Computed values

HSE12s gives TaNb3Pt8 in Immm, No. 71 a mean atomic volume of 16.0 Å³/atom.